{"compound": "C8H18N2O4", "space_group": "C2/m, #12", "method": "sX-LDA", "remark": "doubtful", "reciprocal of the direction-averaged inverse hole effective mass [m_0]": 3.428}
{"compound": "N3SiSr3", "space_group": "R-3, #148", "method": "r²SCAN", "remark": "doubtful: the gap is so narrow that the bands may be inverted", "reciprocal of the direction-averaged inverse hole effective mass [m_0]": 0.577}
{"compound": "ordered In0.25Ga0.75S", "space_group": "R3m, #160", "method": "r2SCAN+D3(BJ)", "reciprocal of the direction-averaged inverse hole effective mass [m_0]": 0.449}
{"compound": "Al2Mg2MnS6", "space_group": "C2/m, #12", "method": "r²SCAN", "remark": "doubtful", "reciprocal of the direction-averaged inverse hole effective mass [m_0]": 1.448}
{"compound": "wurtzite GaP", "space_group": "P63mc, #186", "system": "+1.5% shear strain between [1-100] and [0001]", "method": "DFT-LDA", "reciprocal of the direction-averaged inverse hole effective mass [m_0]": 0.248, "strain energy per atom [meV per atom]": 0.598, "stress in shear [GPa]": 0.636, "observed": "unstrained GaP (F-43m): hole mass = 0.5 m_e (mean value)"}
{"compound": "wurtzite-derived Mg2N3P", "system": "+2.4% biaxial strain in the (100) plane", "method": "SCAN", "reciprocal of the direction-averaged inverse hole effective mass [m_0]": 1.198}
{"compound": "FHOSr", "space_group": "P63mc, #186", "method": "r2SCAN+D3(BJ)", "remark": "doubtful", "reciprocal of the direction-averaged inverse hole effective mass [m_0]": 7.821}
{"compound": "Al7P4Sb3", "space_group": "R3, #146", "method": "r²SCAN", "reciprocal of the direction-averaged inverse hole effective mass [m_0]": 0.334}
{"compound": "Mg4O7Zn3", "space_group": "R3m, #160", "system": "-1.5% biaxial strain in the (11-20) plane", "method": "GGA-PBEsol", "reciprocal of the direction-averaged inverse hole effective mass [m_0]": 1.214, "strain energy per atom [meV per atom]": 5.058, "avg. in-plane stress (+ = tension) [GPa]": -5.498}
{"compound": "Pb4H6Cl10Si4", "space_group": "P-1", "method": "DFT-LDA", "remark": "doubtful", "reciprocal of the direction-averaged inverse hole effective mass [m_0]": 1.795}
{"compound": "C6H8O4", "space_group": "P1", "method": "HSE06+D3", "remark": "doubtful", "reciprocal of the direction-averaged inverse hole effective mass [m_0]": 4.837}
{"compound": "ordered PbS0.5Se0.5", "system": "sheet, -1.6% biaxial strain in its plane", "method": "r²SCAN", "remark": "doubtful", "reciprocal of the direction-averaged inverse hole effective mass [m_0]": 0.190}